Calculated properties

DFT (PBEsol) predicts that Ti₇₂Al₁₈C₁₀ (amorphous) (formed by rapid cooling of the melt) (remark: a learned potential made the glass) has a typical C–C nearest-neighbor distance of 3.54 angstrom, a typical C→Al NN distance of 3.43 angstrom, a typical C→Ti NN distance of 2.06 angstrom, a typical Al–Al nearest-neighbor distance of 2.69 angstrom, a typical Al→Ti NN distance of 2.67 angstrom and a typical Ti–Ti nearest-neighbor distance of 2.65 angstrom.